BaMg(SeO3)2 (P21/c)
functional: r²SCAN+rVV10
density: 4.35 g/cm³
energy above competing phases: 23 meV/atom
cohesive energy: 4.61 eV/atom

rhombohedral Sr$_3$SeO$_6$ (R-3)
functional: r²SCAN
formation energy: -2.29 eV per atom

orthorhombic yttrium indium sulfide YInS$_3$ (Pnma)
functional: r²SCAN
formation energy: -1.51 eV per atom

monoclinic mercury cadmium zinc sulfide Hg$_7$CdZn$_{24}$S$_{32}$ (Cm)
functional: r²SCANh
formation energy: -0.84 eV per atom

tetragonal Cu$_{24}$NiSn$_4$W$_3$S$_{32}$ (I-42m)
functional: r²SCAN
magnetic moment: 0.01 μB per atom

triclinic Hf$_{15}$TaC$_8$N$_8$ (010) (P1)
functional: r²SCAN
surface energy: 2.36 J/m²

trigonal Bi$_3$Ge$_6$MoO$_{18}$ (P3)
functional: r²SCAN
formation energy: -1.62 eV per atom

monoclinic Zr-Cr-Mn compound ZrCrMn (12-1) (Pm)
functional: r²SCAN
surface energy: 2.07 J/m²